Computed values

one Sb atom on suspended single-layer 1T-ZrS2 with a closest-spaced pair of V_S, one per face by rev-vdW-DF2 on r2SCAN+rVV10 geometries (remark: the same calculation in r2SCAN+rVV10 missed its lab check; may not be converged; the empty opening is metastable) -> energy relative to an adatom on the pristine sheet (at the transition state for passing through) -1.47 eV